DFT (r2SCAN) gives anti-ThCr2Si2-type La2BiO2 a D(E) averaged from about 0.2 eV below to about 0.2 eV above EF of 0.154 states/eV per atom.

TPSS predicts that CoNiV2P4 in P-3m1, trigonal has a calculated band gap of 0.00 eV.